Simulation summary

With r²SCAN, we obtain for CmTaO4 (C2/c) an electron density-of-states effective mass of 3.6 m0, an effective DOS Nc (T = 300 K) of 1.7e+20 per cm³, an energy of the next same-spin conduction band above the lowest conduction band of 0.02 eV, an effective mass of holes of 20 m0, a mdh* of 16 m0 and a valence band effective density of states Nv at 300 K of 1.6e+21 per cm³.
Calculations on cubic perovskite potassium manganese trifluoride (Pm-3m) with r2SCAN+U yield an electron density-of-states effective mass of 0.52 m0, an effective DOS Nc (T = 300 K) of 9.5e+18 per cm³, an energy of the next same-spin conduction band above the lowest conduction band of 1.60 eV, an effective mass of holes of 10 m0, a mdh* of 35 m0 and a valence band effective density of states Nv at 300 K of 5.2e+21 per cm³.
Calculations on K2CaZr3O8 (R3m) with r²SCAN yield an electron density-of-states effective mass of 3.6 m0, an effective DOS Nc (T = 300 K) of 1.7e+20 per cm³, an E_CB2 − E_CB1 of 0.00 eV, an effective mass of holes of 4.6 m0, a mdh* of 13 m0 and a valence band effective density of states Nv at 300 K of 1.1e+21 per cm³.
With r2SCAN+rVV10, we obtain for K4ZnP2S8 (P-1) an electron density-of-states effective mass of 2.0 m0, an effective DOS Nc (T = 300 K) of 7e+19 per cm³, an E_CB2 − E_CB1 of 0.66 eV, an effective mass of holes of 5.3 m0, a mdh* of 5.5 m0 and a valence band effective density of states Nv at 300 K of 3.2e+20 per cm³.
Calculations on Sr5FeTi4O15 (C2/m) with r2SCAN+U yield an electron density-of-states effective mass of 6.8 m0, an effective DOS Nc (T = 300 K) of 4.4e+20 per cm³, an energy of the next same-spin conduction band above the lowest conduction band of 1.37 eV, an effective mass of holes of 2.5 m0, a mdh* of 4.1 m0 and a valence band effective density of states Nv at 300 K of 2.1e+20 per cm³.
Calculations on RbCu2H3 (Cmcm) with r²SCAN yield an electron density-of-states effective mass of 1.0 m0, an effective DOS Nc (T = 300 K) of 2.7e+19 per cm³, an E_CB2 − E_CB1 of 0.00 eV, an effective mass of holes of 1.5 m0, a mdh* of 9.0 m0 and a valence band effective density of states Nv at 300 K of 6.8e+20 per cm³.
With r²SCAN, we obtain for ZnSn(SO4)2 (R-3) an electron density-of-states effective mass of 1.0 m0, an effective DOS Nc (T = 300 K) of 2.7e+19 per cm³, an E_CB2 − E_CB1 of 1.00 eV, an effective mass of holes of 2.4 m0, a mdh* of 8.3 m0 and a valence band effective density of states Nv at 300 K of 6e+20 per cm³.
With r²SCAN, we obtain for Na10Be4Si4O17 (P-43m) an electron density-of-states effective mass of 0.48 m0, an effective DOS Nc (T = 300 K) of 8.5e+18 per cm³, an E_CB2 − E_CB1 of 2.66 eV, an effective mass of holes of 3.0 m0, a mdh* of 2.8 m0 and a valence band effective density of states Nv at 300 K of 1.1e+20 per cm³.
With r2SCAN+rVV10, we obtain for K4Pu3SbS8 (R-3m) an electron density-of-states effective mass of 15 m0, an effective DOS Nc (T = 300 K) of 1.5e+21 per cm³, an energy of the next same-spin conduction band above the lowest conduction band of 0.00 eV, an energy separation to the opposite-spin conduction band minimum of 0.57 eV, a mdh* of 21 m0 and a valence band effective density of states Nv at 300 K of 2.5e+21 per cm³.
Calculations on Ga4V2O9 (P-3c1) with r2SCAN+U yield an electron density-of-states effective mass of 2.5 m0, an effective DOS Nc (T = 300 K) of 9.7e+19 per cm³, an energy of the next same-spin conduction band above the lowest conduction band of 0.00 eV, an effective mass of holes of 4.2 m0, a mdh* of 5.9 m0 and a valence band effective density of states Nv at 300 K of 3.6e+20 per cm³.
Calculations on ordered SBr0.5Cl0.5 (P1) with r2SCAN+rVV10 yield an electron density-of-states effective mass of 3.7 m0, an effective DOS Nc (T = 300 K) of 1.8e+20 per cm³, an E_CB2 − E_CB1 of 0.23 eV, an effective mass of holes of 3.1 m0, a mdh* of 5.3 m0 and a valence band effective density of states Nv at 300 K of 3.1e+20 per cm³.
Calculations on NaTi4O8 (P-1) with r2SCAN+U yield an electron density-of-states effective mass of 8.7 m0, an effective DOS Nc (T = 300 K) of 6.4e+20 per cm³, an energy of the next same-spin conduction band above the lowest conduction band of 0.00 eV, an energy separation to the opposite-spin conduction band minimum of 0.05 eV, an effective mass of holes of 7.2 m0 and a mdh* of 5.9 m0.
Calculations on YAuS2 (C2/c) with r2SCAN+rVV10 yield an electron density-of-states effective mass of 0.76 m0, an effective DOS Nc (T = 300 K) of 1.7e+19 per cm³, an E_CB2 − E_CB1 of 1.08 eV, an effective mass of holes of 0.56 m0, a mdh* of 0.57 m0 and a valence band effective density of states Nv at 300 K of 1.1e+19 per cm³.
With r2SCAN+rVV10, we obtain for C12H13Br2N3Pd (P-1) an electron density-of-states effective mass of 8.2 m0, an effective DOS Nc (T = 300 K) of 5.8e+20 per cm³, an E_CB2 − E_CB1 of 0.02 eV, an effective mass of holes of 17 m0, a mdh* of 12 m0 and a valence band effective density of states Nv at 300 K of 9.9e+20 per cm³.
With r2SCAN+U+rVV10, we obtain for Ti3SBr4Cl3 (P3) an electron density-of-states effective mass of 14 m0, an effective DOS Nc (T = 300 K) of 1.3e+21 per cm³, an energy of the next same-spin conduction band above the lowest conduction band of 0.00 eV, an energy separation to the opposite-spin conduction band minimum of 0.34 eV, an effective mass of holes of 8.4 m0 and a mdh* of 9.0 m0.
Calculations on RbTl2NpF8 (I-4m2) with r²SCAN yield an electron density-of-states effective mass of 9.6 m0, an effective DOS Nc (T = 300 K) of 7.4e+20 per cm³, an energy of the next same-spin conduction band above the lowest conduction band of 0.33 eV, an energy separation to the opposite-spin conduction band minimum of 1.39 eV, an effective mass of holes of 5.2 m0 and a mdh* of 4.5 m0.
With r²SCAN, we obtain for Tl2AgAl3F12 (R-3m) an electron density-of-states effective mass of 4.9 m0, an effective DOS Nc (T = 300 K) of 2.8e+20 per cm³, an E_CB2 − E_CB1 of 0.74 eV, a mdh* of 40 m0, a valence band effective density of states Nv at 300 K of 6.3e+21 per cm³ and an energy offset between the first and second valence bands of 0.00 eV.
Calculations on LiIn2CrF6 (Fm-3m) with r2SCAN+U yield an electron density-of-states effective mass of 1.6 m0, an effective DOS Nc (T = 300 K) of 5.3e+19 per cm³, an energy of the next same-spin conduction band above the lowest conduction band of 0.41 eV, an energy separation to the opposite-spin conduction band minimum of 0.74 eV, an effective mass of holes of 1.6 m0 and a mdh* of 2.2 m0.
Calculations on Y4Cu6MnS10 (P-1) with r²SCAN yield an electron density-of-states effective mass of 1.9 m0, an effective DOS Nc (T = 300 K) of 6.5e+19 per cm³, an energy of the next same-spin conduction band above the lowest conduction band of 0.06 eV, an effective mass of holes of 2.2 m0, a mdh* of 3.4 m0 and a valence band effective density of states Nv at 300 K of 1.6e+20 per cm³.
With r²SCAN, we obtain for pseudo-hollandite RbCr5Se8 an electron density-of-states effective mass of 1.9 m0, an effective DOS Nc (T = 300 K) of 6.6e+19 per cm³, an energy of the next same-spin conduction band above the lowest conduction band of 0.12 eV, an energy separation to the opposite-spin conduction band minimum of 0.73 eV, an effective mass of holes of 1.4 m0 and a mdh* of 2.0 m0.
Calculations on BaInF5 (Immm) with r²SCAN yield an electron density-of-states effective mass of 0.62 m0, an effective DOS Nc (T = 300 K) of 1.2e+19 per cm³, an E_CB2 − E_CB1 of 2.91 eV, an effective mass of holes of 1.5 m0, a mdh* of 5.7 m0 and a valence band effective density of states Nv at 300 K of 3.4e+20 per cm³.
With r²SCAN, we obtain for ordered Rb0.6Li0.4F (I4/mmm) an electron density-of-states effective mass of 0.58 m0, an effective DOS Nc (T = 300 K) of 1.1e+19 per cm³, an E_CB2 − E_CB1 of 1.23 eV, an effective mass of holes of 3.2 m0, a mdh* of 10 m0 and a valence band effective density of states Nv at 300 K of 8.5e+20 per cm³.
Calculations on Na3I2Cl (Immm) with r2SCAN+rVV10 yield an electron density-of-states effective mass of 0.32 m0, an effective DOS Nc (T = 300 K) of 4.5e+18 per cm³, an E_CB2 − E_CB1 of 1.85 eV, an effective mass of holes of 1.1 m0, a mdh* of 2.4 m0 and a valence band effective density of states Nv at 300 K of 9.6e+19 per cm³.
With r²SCAN, we obtain for Cs2SrCd2O4 (C2/m) an electron density-of-states effective mass of 0.43 m0, an effective DOS Nc (T = 300 K) of 7.1e+18 per cm³, an E_CB2 − E_CB1 of 1.93 eV, an effective mass of holes of 3.0 m0, a mdh* of 6.0 m0 and a valence band effective density of states Nv at 300 K of 3.6e+20 per cm³.
With r²SCAN, we obtain for Li4Pb3O8 (R-3m) an electron density-of-states effective mass of 0.37 m0, an effective DOS Nc (T = 300 K) of 5.7e+18 per cm³, an E_CB2 − E_CB1 of 1.82 eV, an effective mass of holes of 2.5 m0, a mdh* of 2.5 m0 and a valence band effective density of states Nv at 300 K of 9.8e+19 per cm³.
Calculations on K2NaZn2H5C4O14 (P21/c) with r2SCAN+rVV10 yield an electron density-of-states effective mass of 0.68 m0, an effective DOS Nc (T = 300 K) of 1.4e+19 per cm³, an E_CB2 − E_CB1 of 0.56 eV, an effective mass of holes of 10 m0, a mdh* of 8.0 m0 and a valence band effective density of states Nv at 300 K of 5.7e+20 per cm³.
Calculations on C9H12CuN4O6 (P-1) with r2SCAN+rVV10 yield an electron density-of-states effective mass of 16 m0, an effective DOS Nc (T = 300 K) of 1.5e+21 per cm³, an energy of the next same-spin conduction band above the lowest conduction band of 0.00 eV, an energy separation to the opposite-spin conduction band minimum of 1.38 eV, an effective mass of holes of 18 m0 and a mdh* of 12 m0.
Calculations on RbNaMgTe2 (I-4m2) with r2SCAN+rVV10 yield an electron density-of-states effective mass of 0.23 m0, an effective DOS Nc (T = 300 K) of 2.8e+18 per cm³, an E_CB2 − E_CB1 of 0.78 eV, an effective mass of holes of 0.91 m0, a mdh* of 2.6 m0 and a valence band effective density of states Nv at 300 K of 1.1e+20 per cm³.
With r²SCAN, we obtain for Ba2TcO4 (I4/mmm) an electron density-of-states effective mass of 1.9 m0, an effective DOS Nc (T = 300 K) of 6.5e+19 per cm³, an energy of the next same-spin conduction band above the lowest conduction band of 0.06 eV, an effective mass of holes of 2.0 m0, a mdh* of 4.0 m0 and a valence band effective density of states Nv at 300 K of 2e+20 per cm³.
With r2SCAN+U, we obtain for Mg30ZnFeO32 (P4/mmm) an electron density-of-states effective mass of 12 m0, an effective DOS Nc (T = 300 K) of 1.1e+21 per cm³, an energy of the next same-spin conduction band above the lowest conduction band of 0.11 eV, an energy separation to the opposite-spin conduction band minimum of 0.11 eV, a mdh* of 13 m0 and a valence band effective density of states Nv at 300 K of 1.2e+21 per cm³.
With r2SCAN+rVV10, we obtain for Cs2YbCl4 (I4/mmm) an electron density-of-states effective mass of 0.43 m0, an effective DOS Nc (T = 300 K) of 7e+18 per cm³, an E_CB2 − E_CB1 of 0.35 eV, a mdh* of 36 m0, a valence band effective density of states Nv at 300 K of 5.4e+21 per cm³ and an energy offset between the first and second valence bands of 0.00 eV.
With r²SCAN, we obtain for ordered In0.5Ga0.5N (I-42d) an electron density-of-states effective mass of 0.090 m0, an effective DOS Nc (T = 300 K) of 6.8e+17 per cm³, an E_CB2 − E_CB1 of 2.53 eV, an effective mass of holes of 0.94 m0, a mdh* of 1.5 m0 and a valence band effective density of states Nv at 300 K of 4.8e+19 per cm³.